{"compound": "orthorhombic Y3RhIr2Zn2Sn", "space_group": "Amm2, orthorhombic", "method": "r2SCAN", "Im ε_inter at ħω = 3 eV": 16, "Im ε_inter at ħω = 5 eV": 7.8}
{"compound": "orthorhombic CdGa2Cl4", "space_group": "Pbam, orthorhombic", "method": "r2SCAN+rVV10", "energy separation between the two highest valence bands [eV]": 0.00}